Computed values

When the (10-10) 6H-zinc(II) sulfide surface (space group P6$_3$mc) (d$_{slab}$ = 4.4 Å) is calculated with HSE06@PBE, the E$_{vac}$ − E$_{VBM}$ is 5.71 eV. When ZnS (phase not stated) is measured, the ionisation energy is 7.5 eV (photothreshold).

When an ultrathin sheet of ZrSSe (space group P3m1) (3 ML) is calculated with HSE06@PBE, the E$_{vac}$ − E$_{VBM}$ is 6.30 eV.

When an ultrathin sheet of cadmium dichloride (space group R-3m) (2 ML) is calculated with r2SCAN+D3(BJ), the E$_{vac}$ − E$_{VBM}$ is 8.35 eV.

We ran r2SCAN+rVV10 on the (010) InScLa$_2$O$_6$ surface (space group P2$_1$/c) (d$_{slab}$ = 11.7 Å) and found that its E$_{vac}$ − E$_{VBM}$ is 5.93 eV.

When an ultrathin sheet of MoWO$_6$ (space group Pmc2$_1$) (2 ML) is calculated with DFT-LDA (remark: doubtful), the E$_{vac}$ − E$_{VBM}$ is 9.07 eV.

We ran DFT-LDA on the (11-20) Al$_2$InNP$_2$ surface (space group P3m1) (d$_{slab}$ = 3.7 Å) and found that its E$_{vac}$ − E$_{VBM}$ is 5.83 eV.

We ran r2SCAN+rVV10 on a sheet of CuCl (space group P42/ncm) (4 layers) and found that its E$_{vac}$ − E$_{VBM}$ is 5.96 eV.

When the (010) double perovskite TaLa$_2$LiO$_6$ surface (d$_{slab}$ = 5.8 Å) is calculated with vdW-DF-cx, the E$_{vac}$ − E$_{VBM}$ is 5.08 eV.

We ran PW91 on the (110) surface of CdZnTe2 (space group I-42d) (6.7 Å film) and found that its E$_{vac}$ − E$_{VBM}$ is 5.26 eV.

When the (100) Al$_4$GaP$_5$ surface (space group I-4m2) (d$_{slab}$ = 7.8 Å) is calculated with DFT (PBE), the E$_{vac}$ − E$_{VBM}$ is 5.68 eV.

When the (11-20) Cd$_2$SSe surface (space group P3m1) (d$_{slab}$ = 8.6 Å) is calculated with HSEsol, the E$_{vac}$ − E$_{VBM}$ is 6.65 eV.

We ran rev-vdW-DF2 on an ultrathin sheet of α-molybdenum(III) chloride (2 ML) and found that its E$_{vac}$ − E$_{VBM}$ is 5.46 eV.

When the (10-10) surface of NaBaBi (space group P-62m) (7.4 Å film) is calculated with HSE06@PBE, the E$_{vac}$ − E$_{VBM}$ is 3.13 eV.

When the (010) surface of monoclinic HfO2 (space group P21/c) (10.4 Å film) is calculated with DFT (PBE), the E$_{vac}$ − E$_{VBM}$ is 3.68 eV.

We ran HSE06@PBE on the (100) Zn$_2$HgSe$_3$ surface (space group Imm2) (d$_{slab}$ = 6.1 Å) and found that its E$_{vac}$ − E$_{VBM}$ is 6.17 eV.

When an ultrathin sheet of 2H-molybdenum(IV) telluride (3 ML) is calculated with DFT-LDA, the E$_{vac}$ − E$_{VBM}$ is 4.98 eV. In experiments on MoTe2 (P63/mmc), the ionisation energy is 4.9 eV ((0001) face, photoemission).